Simulation summary

pyrite-type IrO2(001) surface, 9.7 Å thick film by PBE (remark: doubtful: it includes the strain energy of another functional's geometry) => surface energy γ 1.86 J/m2